Computed values

Task: estimate the GGA-PBE result for Sc3AlN4 [Cmmm].
Answer: volume 10.8 Å3/atom

Task: estimate the vdW-DF result for Li2TiMoO6 [P4/mmm] (at 20 GPa) (remark: doubtful).
Answer: mean density of states in a window of roughly ±0.2 eV centred on EF 0.080 states/eV per atom